Calculated properties

compound & space group & theory & remark & E_f [eV/atom] \\
\hline
Sc₆AsPS₄ & C2/m, No. 12 & DFT-PBEsol & - & -1.86 \\
K2GaH5 & P4/mmm & SevenNet-0 (machine-learned potential) & - & -0.22 \\
Al₂GaIn₂N₅ & Imm2, No. 44 & DFT (r2SCAN) & - & -0.75 \\
Y2ZrN3 & I4/mmm & hybrid DFT (HSE06) & - & -1.83 \\
K2RuZnC6N6 & Fm-3m & DFT (LDA) & doubtful: it includes the strain energy of another functional's geometry & -0.15 \\
AuSr₂Ge & Amm2, No. 38 & PET-OMAD-S (machine-learned potential) & - & -0.63 \\
In₂Si₂Te₃S₃ & Cm, No. 8 & rVV10 & - & -0.42 \\
Sn₂Ni & I4/mcm, No. 140 & DFT-PBEsol & - & -0.20 \\
Co4PtNi & P6/mmm & BLYP & doubtful: it includes the strain energy of another functional's geometry & 0.03 \\
AlB₃P₂Sb₂ & Cmm2, No. 35 & PET-OMAD-S (machine-learned potential) & - & 0.17 \\
GaAl3Sb2As2 & Pmm2 & WC & - & -0.24 \\
Pt₅LaP & P4/mmm, No. 123 & DFT (LDA) & - & -0.67 \\
In₂AlSr₃ & P4/mmm, No. 123 & SG4 & - & -0.30 \\
AuCu4In2Sn & Pmm2 & DFT (r2SCAN) & - & 0.04 \\
ScRbK₂I₆ & R3, No. 146 & SevenNet-l3i5 (machine-learned potential) & - & -1.51 \\
SnZnSr & P6₃/mmc, No. 194 & hybrid DFT (HSE06) & doubtful: it includes the strain energy of another functional's geometry & -0.57 \\
GaAlAsBi & R3m, No. 160 & DFT (r2SCAN) & - & -0.20 \\
VNb₂TaN₄ & Pmm2, No. 25 & DFT-PBEsol & - & -1.30 \\
Al₂P & P-3m1, No. 164 & PET-OMat-S (machine-learned potential) & - & 0.10 \\
Zr₂CN & P4mm, No. 99 & hybrid DFT (HSE06) & doubtful: it includes the strain energy of another functional's geometry & -1.48 \\
RhLiAg₂H₆ & P-3m1, No. 164 & DFT-PBEsol & - & -0.09 \\
Li₂MgSbS₄ & I-42m, No. 121 & r²SCAN+SOC & doubtful: it includes the strain energy of another functional's geometry & -1.01 \\
ZnAl₂GeO₆ & R3, No. 146 & hybrid DFT (HSE06) & - & -2.37 \\
cubic double perovskite strontium aluminum tantalate & - & DFT-PBEsol & - & -3.18 \\